[PBE0-D3(BJ)//ωB97X-D3(BJ)] gaseous Ir(CH3N(CH3)NH)Cl2 (remark: strong spin-orbit coupling is left out): relative energy of the triplet state (singlet taken as zero) = 10.6 kJ/mol
[hybrid DFT (HSE06)] corundum (aluminum(III) oxide), Y on the Al site neighboring Y on the Al site, charge +1, spin 1/2, about C1 symmetry, nucleus: Al with 6 O at 1.85 to 1.97 Å, 1.88 Å from the atom with the most spin (remark: the isotropic part lacks core polarization): smallest-magnitude principal component of A(²⁷Al) = -13.0 MHz, aluminum-27 A-tensor principal value ranked second by magnitude = -15.1 MHz, principal ²⁷Al hyperfine coupling of largest magnitude = -15.8 MHz